First-principles data

monoclinic ordered In$_{0.5}$Ga$_{0.5}$Bi [C2/m, No. 12], (110) facet, 12.8-Å-thick slab / mBEEF (remark: doubtful) / density of states N(E) averaged over approximately E$_{F}$ ± 0.2 eV: 0.391 states/eV per atom
orthorhombic lead(IV) sulfide (PbS$_{2}$) [Pnnm, No. 58], (001) facet, 10.9-Å-thick slab / HISS / ionization energy: 4.78 eV
trigonal Fe$_{3}$Co$_{2}$Pt [P$\bar{3}$m1, No. 164] / HSE06 / theoretical electronic band gap: 0.00 eV
trigonal Mg$_{6}$ZnAl [P3m1, No. 156], neutral Mg-on-Zn antisite, 72-atom cell, chemical potentials of the pure elements / HSE06 (remark: doubtful: it includes the strain energy of another functional's geometry) / ΔE$_{f}$: 0.33 eV
rhombohedral Mg$_{4}$Au$_{2}$Sn [R$\bar{3}$m, No. 166], neutral Mg-on-Au antisite, 28-atom cell, chemical potentials of the pure elements / AM05 (remark: doubtful: it includes the strain energy of another functional's geometry) / ΔE$_{f}$: 1.49 eV
monoclinic FeCu$_{3}$Sb$_{4}$Te$_{4}$ [Pm, No. 6] / SOGGA (remark: not the ground state) / theoretical electronic band gap: 0.00 eV
monoclinic ordered Cd$_{0.25}$Zn$_{0.75}$S [Cm, No. 8], (010) facet, 9.6-Å-thick slab / PBEsol / γ$_{surf}$: 0.43 J/m2
Ti6SnGePt [P-6] / PET-OMat-S (machine-learned potential) / volume: 17.5 Å³/atom
calcium titanate-type magnesium aluminum oxide, substitutional Te on the Al site, 1-in-12 replacement / DSH / theoretical largest eigenvalue gap in the neighborhood of the Fermi level: 3.707 eV / theoretical gap between the highest occupied and lowest unoccupied levels: 3.707 eV / total spin moment per cell: 1 μ_B / maximum local spin moment: 0.495 μ_B
tetragonal AuAg$_{2}$In [I4/mmm, No. 139], substitutional Ni on the Ag site, 1-in-18 replacement / PBEsol / substitution energy: 0.39 eV
rhombohedral CoO$_{8}$Cl$_{2}$ [R$\bar{3}$, No. 148], 2D sheet, 1 ML / r²SCAN / theoretical electronic band gap: 1.84 eV
tetragonal Mg$_{2}$ScZn [I4/mmm, No. 139] / PBEsol / density of states N(E) averaged over approximately E$_{F}$ ± 0.2 eV: 0.447 states/eV per atom / arithmetic mean of the Voigt and Reuss shear moduli: 35.24 GPa / Young's modulus E in the Hill approximation: 87.02 GPa / C$_{11}$: 97.52 GPa / C$_{12}$: 24.63 GPa / C$_{13}$: 44.06 GPa